According to HSE06, the (11$\bar{2}$0) face of delta-Al$_3$Ni$_2$ (P$\bar{3}$m1) (6.0-Å-thick slab) has a work function of 4.70 eV.
At the GGA-PBEsol level, the (0001) face of ilmenite cobalt titanate (13.8-Å-thick slab) shows a work function of 4.82 eV.
At the HSE06 level, the (010) face of V$_{11}$Cr (Cmmm) (12.5-Å-thick slab) shows a work function of 4.99 eV.
At the HSE06 level, a (001) surface slab of Sc$_6$Ag$_5$Sn (~7 Å thick ({110} of the parent cubic lattice)) shows a work function of 3.70 eV.
According to r²SCAN, a (100) surface slab of SrInP (thickness ≈ 7 Å, indices referred to the ordered cell) has a work function of 3.73 eV.
At the r²SCAN level, the (010) face of SrPd$_2$Al (Pmmn) (10.3-Å-thick slab) shows a work function of 3.76 eV.
At the MVS level, a (001) film of MgScPt (about 8 Å thick (on the ordered crystal's own axes)) shows a work function of 3.43 eV.
At the GGA-PBEsol level, the (11$\bar{2}$0) face of Ag$_3$Al (R$\bar{3}$m) (4.3-Å-thick slab) shows a work function of 4.46 eV.
According to GGA-PBEsol, the (100) face of MoPd$_7$ (I4/mmm) (7.8-Å-thick slab) has a work function of 5.01 eV.
According to LDA, a neutral Ga vacancy (site 4 of 5) in a sheet of InGa5TeSe5 (36-atom cell) (remark: doubtful) has a work function of 5.44 eV.
According to HSE06, the (0001) face of AuAl (P6$_3$/mcm) (4.8-Å-thick slab) (remark: doubtful) has a work function of 4.53 eV.
At the HSE06 level, a (010) surface slab of silver(II) fluoride (t ≈ 11 Å, outermost F atoms replaced with Br) (remark: doubtful: this k-mesh is coarse for a metal) shows a work function of 6.63 eV.
At the HSE12 level, the (100) surface of LaIrRhSnP (P4/nmm) (8.2 Å film) shows a work function of 3.97 eV.
At the GGA-PBEsol level, the (101) face of Ca$_3$Mg$_4$ (I4/mmm) (11.1-Å-thick slab) shows a work function of 3.26 eV.
At the HSEsol+SOC level, the (10$\bar{1}$0) face of ScZrIn (P6$_3$/mmc) (17.3-Å-thick slab) shows a work function of 3.66 eV.
At the optPBE-vdW level, the (11$\bar{2}$0) face of Ti$_4$N$_3$ (R$\bar{3}$m) (5.9-Å-thick slab) shows a work function of 3.38 eV.
At the r²SCAN level, the (010) face of Sr$_2$MgPt$_2$Sn$_3$ (Cm) (8.8-Å-thick slab) shows a work function of 3.70 eV.
According to WC, the (110) face of La$_2$BiTe (I4$_1$/amd) (9.2-Å-thick slab) has a work function of 3.26 eV.
According to r²SCAN, the (10$\bar{1}$0) face of MgLaAg$_2$ (P6$_3$/mmc) (8.3-Å-thick slab) has a work function of 3.15 eV.
According to WC, the (11$\bar{2}$0) face of TiTaC (P3m1) (7.6-Å-thick slab) has a work function of 3.44 eV.
At the GGA-PBEsol level, P on the Te site (PTe) in a sheet of GeTiTe$_3$ (1/24 substitution) shows a work function of 4.56 eV.
According to r2SCAN+rVV10, the (11$\bar{2}$0) face of Ru$_2$PtNiAl$_4$ (R$\bar{3}$m) (8.4-Å-thick slab) has a work function of 5.00 eV.
According to vdW-DF-C09, a (110) film of MnFeAl2 (about 8 Å thick) has a work function of 4.47 eV.
At the r²SCAN level, the (11-20) surface of SrRuGe3 (P63/mmc) (6.1 Å film) shows a work function of 4.32 eV.
According to HSE06, the (100) face of YCoGe$_2$ (Cmcm) (6.1-Å-thick slab) has a work function of 4.14 eV.
At the HSE06 level, the (010) face of AuAg$_5$Zn$_6$ (Cmmm) (19.7-Å-thick slab) (remark: doubtful: the k-mesh, or the interpolation on it, may be too coarse) shows a work function of 4.57 eV.
According to r²SCAN, a (110) surface slab of WCr$_3$ (t ≈ 8 Å, outermost Cr atoms replaced with Fe) (remark: doubtful) has a work function of 4.95 eV.
At the HSE06 level, the (010) face of La$_3$Ag$_3$In (P$\bar{1}$) (11.2-Å-thick slab) shows a work function of 2.80 eV.
According to HSE06, the (010) face of ZrPt$_4$Pd (Cmcm) (17.8-Å-thick slab) has a work function of 4.63 eV.
According to r2SCAN+SOC, the (11-20) surface of Ta4ZnGaC2 (P-6m2) (7.7 Å film) has a work function of 3.82 eV.
According to GGA-PBEsol, the (010) face of Ag$_5$Sn (Cmmm) (12.1-Å-thick slab) has a work function of 4.36 eV.
According to r²SCAN, a (010) surface slab of W$_4$B$_3$ (roughly 8 angstroms thick) has a work function of 4.68 eV.